Simulation summary

manganese sulfide Mn17S18 in R-3m | r2SCAN meta-GGA | stiffness matrix element C11: 118 GPa | stiffness matrix element C12: 57.4 GPa | stiffness matrix element C13: 40.4 GPa | stiffness matrix element C33: 147 GPa | stiffness matrix element C44: 17.0 GPa | stiffness matrix element C14: -6.8 GPa
calcium iron zinc phosphide CaFeZnP in P4/nmm | r2SCAN meta-GGA | mean local plus induced spin moment per Fe atom: 2.22 Bohr magnetons
ZrNiRu2B in P4/mmm | r2SCAN meta-GGA | principal EFG component Vzz at the B site: 0.17 ×10²¹ V/m² | B quadrupolar asymmetry parameter ηQ: 0.00 | magnitude of the B quadrupole coupling constant: 0.162 MHz | highest B NQR frequency: 0.081 MHz
scandium gold aluminum carbide Sc2AuAlC in P4/mmm | r2SCAN meta-GGA | nearest-neighbour bond length d(Al–C): 1.95 angstrom | nearest-neighbour bond length d(Sc–C): 2.27 angstrom | nearest-neighbour bond length d(Sc–Au): 2.99 angstrom
erbium cobalt gallium sulfide Er3CoGaS7 in P63 | r2SCAN meta-GGA | θCW without 4f moments: 57 K
calcium lanthanum gallium oxide CaLa2GaO in P4/mmm | r2SCAN meta-GGA | principal EFG component Vzz at the O site: 1.17 ×10²¹ V/m² | O quadrupolar asymmetry parameter ηQ: 0.00 | magnitude of the O quadrupole coupling constant: 0.724 MHz | highest O NQR frequency: 0.217 MHz
CdZn4Te4Se in Imm2 | r²SCAN+rVV10 | pressure coefficient of the band gap dE_g/dP: 78.6 meV/GPa | calculated slope of Eg versus the natural logarithm of volume: -4.14 eV | calculated change in the smallest direct energy gap per unit volumetric strain: -4.14 eV | inverse volume compressibility: 52.6 GPa
C8H6N4O8 in P21/c | r²SCAN+rVV10 | average C Bader charge: 0.38 e | average H Bader charge: 0.13 e | average O Bader charge: -0.57 e | average N Bader charge: 0.17 e
Co-Ni compound Co7Ni9 in Pm-3m | r2SCAN meta-GGA | unscreened plasma energy of the conduction electrons: 7.04 eV | localized surface plasmon resonance quality factor −ε1/ε2 at 633 nm: 0.36 | αs (opaque sample): 27 % | visible light transmittance of a 10 nm film: 23 % | ⟨ε2^inter⟩ (800–2500 nm): 26
Pb7TeBr12 in R-3 | r²SCAN+rVV10 | average Pb Bader charge: 1.14 e | average Te Bader charge: -0.81 e | average Br Bader charge: -0.60 e
C10H6CoN6NaO8 in P-1 | HSE06 hybrid DFT | calculated band gap Eg: 3.72 eV
sodium plutonium vanadium selenide Na3Pu2VSe6 in C2/m | r2SCAN meta-GGA | μ_Pu: 4.67 Bohr magnetons | μ_V: 2.33 Bohr magnetons
LiPbPO4 in Pna21 | r2SCAN meta-GGA | occupation n_2p per O atom: 5.1 | VBM-referenced center of mass of the occupied O 2p partial DOS: -2.71 eV
KLiTeCl6 in P312 | r²SCAN+rVV10 | electron mass m* in the basal (ab) plane: 2.1 m₀ | electron mass parallel to the c-axis: 1.2 m₀
Pd-Cu-Au compound PdCuAu in Cmcm | r2SCAN meta-GGA | occupation n_4d per Pd atom: 9.5 | EF-referenced center of mass of the occupied Pd 4d partial DOS: -2.40 eV | occupation n_3d per Cu atom: 9.8 | EF-referenced center of mass of the occupied Cu 3d partial DOS: -2.30 eV | occupation n_5d per Au atom: 9.7 | EF-referenced center of mass of the occupied Au 5d partial DOS: -4.35 eV
Yb3OSF5 in Pm | r2SCAN meta-GGA | nearest-neighbour bond length d(Yb–O): 2.21 angstrom | nearest-neighbour bond length d(Yb–F): 2.23 angstrom | nearest-neighbour bond length d(Yb–S): 2.82 angstrom
C4H8CuN4O8 in C2/c | r²SCAN+rVV10 | stiffness matrix element C44: 19.7 GPa | stiffness matrix element C55: 20.5 GPa | stiffness matrix element C66: 11.4 GPa | stiffness matrix element C15: 11.2 GPa | stiffness matrix element C25: -3.4 GPa | stiffness matrix element C35: -0.1 GPa
actinium rhodium ruthenium oxide AcRhRuO6 in P312 | r2SCAN meta-GGA | plasma frequency ωp: 0.44 eV | root-mean-square Fermi velocity: 0.94 ×10⁵ m/s | electrical resistivity times electron MFP: 263 ×10⁻¹⁶ Ω m² | minimum plasma frequency: 0.38 eV | max. plasma freq.: 0.47 eV | resistivity–mean free path product along the best axis: 234 ×10⁻¹⁶ Ω m²
Fe6ZnInN2 in R-3m | r2SCAN meta-GGA | occupation n_3d per Fe atom: 6.7 | EF-referenced center of mass of the occupied Fe 3d partial DOS: -2.89 eV | occupation n_3d per Zn atom: 10 | EF-referenced center of mass of the occupied Zn 3d partial DOS: -7.50 eV | occupation n_5s per In atom: 1.3 | EF-referenced center of mass of the occupied In 5s partial DOS: -7.50 eV
CuPdS2 in Pmna | r2SCAN meta-GGA | volume-specific absorption cross-section σ_abs/V of a small sphere in H₂O (400–700 nm): 15 μm²/μm³ | volume-specific absorption cross-section σ_abs/V of a small sphere in H₂O (700–1350 nm): 5.8 μm²/μm³
BiOF in Pnma | r2SCAN meta-GGA | stiffness matrix element C44: 24.9 GPa | stiffness matrix element C55: 21.7 GPa | stiffness matrix element C66: 33.1 GPa
Ti3Nb13 in Amm2 | r2SCAN meta-GGA | volume-specific absorption cross-section σ_abs/V of a small sphere in H₂O (400–700 nm): 14 μm²/μm³ | volume-specific absorption cross-section σ_abs/V of a small sphere in H₂O (700–1350 nm): 3.7 μm²/μm³
BiBO3 in Pna21 | r2SCAN meta-GGA | E_form: -1.94 eV per atom
BaRhPd2In4 in R-3m | r2SCAN meta-GGA | bulk modulus B0: 66 GPa